According to band alignment (HSE06, as a correction to r²SCAN+rVV10), the (100) face of germanium monoxide (GeO) (space group Pnma, No. 62) (against: water) has a height of the HSE06 conduction band edge above the water reduction level at pH 7 of 0.78 eV, a HSE06 driving force for water oxidation at pH 7 of -0.08 eV and a min(HER margin, OER margin) at pH = 7 from HSE06 of -0.08 eV.
According to band alignment (HSE06, as a correction to r²SCAN+rVV10), the YBiO2S (11-20) surface (space group P3m1, No. 156) (against: water) has a height of the HSE06 conduction band edge above the water reduction level at pH 7 of 2.45 eV, a HSE06 driving force for water oxidation at pH 7 of -0.36 eV and a min(HER margin, OER margin) at pH = 7 from HSE06 of -0.36 eV.
At the band alignment (HSE06, as a correction to r²SCAN+rVV10) level, the zincblende aluminum phosphide (110) surface (space group F-43m, No. 216) (against: water) shows a height of the HSE06 conduction band edge above the water reduction level at pH 7 of 0.06 eV, a HSE06 driving force for water oxidation at pH 7 of 0.93 eV and a HSE06 limiting driving force for water splitting at pH 7 on the most stable surface of 0.06 eV.
At the band alignment (HSE06, as a correction to r²SCAN+rVV10) level, the BiCdO2Br (100) surface (space group I4mm, No. 107) (against: water) shows a height of the HSE06 conduction band edge above the water reduction level at pH 7 of 0.93 eV, a HSE06 driving force for water oxidation at pH 7 of 0.53 eV and a min(HER margin, OER margin) at pH = 7 from HSE06 of 0.53 eV.